According to PET-MAD-S 1.6 (machine-learned potential), CsHgBrICl (P21/m) has a bulk modulus B_0 of 7 GPa.